According to r2SCAN, Hf3Ti2In3 [Immm] (+3.6% shear strain between [001] and [100]) has an average distance from each atom to its closest neighbor of 2.950 Å, a shortest Hf–X distance (X in the first shell) of 2.991 Å and a distance from Hf to its farthest first-shell neighbor of 3.261 Å.

According to HSE06+D3, C3H8ClNO4 [P21/c] (at 3 GPa) has a distance from N to its farthest first-shell neighbor of 1.027 Å and a ΔV/V0 of -11.99 %.

At the r2SCAN+rVV10 level, W3MoO12 [Pmmm] (-1.6% biaxial strain in the (010) plane) (remark: doubtful) shows a CBM effective mass of 0.24 mₑ.

At the r2SCAN-L level, VSn2TaTe7Se [Pm] (at 2 GPa) shows an electronic DOS in a window of about ±0.4 eV centered on the Fermi energy of 0.514 states/eV per atom.

According to PET-MAD-S 1.6 (machine-learned potential), Tl3PoF [Pm-3m] has an E_f of -0.90 eV atom⁻¹.

According to EAM (force field), Co3Al2 [R-3m] (+0.8% uniaxial strain along [0001]) has an E(ε) − E(0) of 0.297 meV per atom and an axial stress under uniaxial loading (tensile positive) of 0.842 GPa.

According to r2SCAN, ω-Ti (+2.4% shear strain between [11-20] and [1-100]) has an electronic DOS in a window of about ±0.2 eV centered on the Fermi energy of 0.847 states/eV per atom, a mean Fermi speed of 2.174 10⁵ m/s, an E(ε) − E(0) of 2.001 meV per atom and a stress in shear of 1.545 GPa.

At the PBEsol level, ZrGaMg2 [I4/mmm] shows a cell volume per atom of 20.0 A^3/atom.

At the AM05 level, Lu3Zn4Si2 [P-62m] shows an electronic DOS in a window of about ±0.2 eV centered on the Fermi energy of 0.341 states/eV per atom.

At the HISS level, Bi5SiS4 [I4/m] shows an electronic DOS in a window of about ±0.2 eV centered on the Fermi energy of 0.358 states/eV per atom.

According to TM, Cd2SnGeAs4 [Ama2] (remark: doubtful: it includes the strain energy of another functional's geometry) has a relative energy E_rel (reference: I-42m ordering) of 32.37 meV per atom.

At the r2SCAN level, W5CoRu5Pt [Imm2] (on the lattice of Nb5CoRu5Pt) shows a magnetic moment of 0.18 μB per atom.

According to PET-OMat-S (machine-learned potential), Ta4V2Ge5 [Ibam] has an E_f of -0.32 eV atom⁻¹.

At the r2SCAN level, CoPt5Zn4 [P4/mmm] (+1% biaxial strain in the (001) plane) shows an electronic DOS in a window of about ±0.2 eV centered on the Fermi energy of 0.322 states/eV per atom, a degree of spin polarisation around EF of -32.50 %, a maximum local spin moment of 2.246 μ_B, an E(ε) − E(0) of 2.136 meV per atom and a mean in-plane stress (negative in compression) of 2.347 GPa.

According to r2SCAN, TaTcIrAl [P-43m] has a cell volume per atom of 14.9 A^3/atom.

According to SG4, Cd2SnHg3Te6 [Cm] has an electronic DOS in a window of about ±0.4 eV centered on the Fermi energy of 0.384 states/eV per atom.